Computed values

| formula | symmetry | method | density of states N(E) averaged over approximately EF ± 0.4 eV [states/eV per atom] |
|---|---|---|---|
| Y₆Ag₆Al₁₅Ge | P1 | r2SCAN | 0.361 |